We ran MACE-MPA-0 (machine-learned potential) on neutral interstitial arsenic (Asᵢ) in Ga₆As₅Sb (No. 1) (24 atoms per supercell, pure elements as reference) and found that its defect formation energy is 2.09 eV.

When Na₃LiNb₄O₁₂ (sodium lithium niobium oxide) (No. 5) is calculated with MACE-MPA-0+D3(BJ) (machine-learned potential), the elastic Debye temperature is 350.0 K.

We ran MACE-MPA-0 (machine-learned potential) on the BaPSe₃(0 1 0) surface (No. 14) (film thickness 4.1 Å) and found that its surface energy is 0.34 J/m².

When bromine on the sulfur site (BrS) in a sheet of MoSTe (sublattice concentration 1/12) is calculated with PBE, the lattice constant a is 3.382 Å, the height between the outermost atoms is 3.666 Å, the mean distance from the doped site to its 3 nearest neighbours is 2.674 Å and the change in area per atom is 1.236 %.

We ran PW91 on the (010) surface of marcasite FeTe2 (Pnnm) (15.4 Å film) (remark: doubtful) and found that its work function is 4.61 eV.

When the (110) surface of GeAlAsSe (P4/mmm) (5.5 Å film) is calculated with PBE, the surface energy is 0.16 J/m².

We ran PBE on chlorine on the selenium site (ClSe) (site 3 of 3) in ordered ZnS₀.₅Se₀.₅ (No. 156) (11.1% Cl-doped) and found that its calculated widest gap near the Fermi level is 1.089 eV and its calculated gap between filled and empty levels is 0.000 eV.

When InGaPAs (Cm) is calculated with PET-OMAD-S (machine-learned potential), the energy of formation is -0.24 eV per atom.

We ran PBE on the Rb-Bi compound Rb₃Bi (No. 194) and found that its lattice constant a is 6.537 Å, its lattice constant c is 11.59 Å, its density is 3.605 g/cm³, its mean distance to the nearest neighbour is 3.801 Å and its shortest distance between two atoms is 3.774 Å. Experimentally, Rb3Bi (P63/mmc) has a = 6.42, c = 11.46 Å (Na3As type, phase stable below 503 K). Experimentally, Rb3Bi (cubic) has a density of 4.27 g/cm³ (X-ray density).

We ran PBE on the (1 1 0) surface plane of Zr-Co-Bi compound ZrCoBi (No. 216) (film thickness 8.8 Å) and found that its ionization potential is 4.01 eV.

We ran PBEsol on ordered AlAs₀.₅P₀.₅ (No. 115) and found that its volume is 21.6 Å³ per atom.

We ran PBEsol on the Ga₂AlP₂As(0 1 0) surface (No. 8) (film thickness 5.9 Å) and found that its electron affinity is 5.09 eV.